At the HSE06 hybrid DFT level, tetragonal TaNi2Ag (P4/mmm, #123) shows a lowest optical-branch frequency at the BZ center (negative for an imaginary mode) of 94.67 cm^-1.
According to r2SCAN meta-GGA, monoclinic ordered Sn0.25Ge0.25Si0.5O2 (C2/m, #12) has an electron effective mass m* of 0.33 m0.